crystal	system	theory	remark	net p-electron spin within the atom's projector augmented-wave sphere [electrons]
baddeleyite (ZrO2)	substitutional Cl on the O site neighboring substitutional Y on the Zr site, charge +1, spin 1/2, on the O site with 3 Zr at a mean 2.09 Å, about C1 symmetry, nucleus: O with 4 Zr at 2.17 to 2.28 Å, 2.82 Å from the atom with the most spin	HSE06 hybrid DFT	this charge is never the stable one	0.019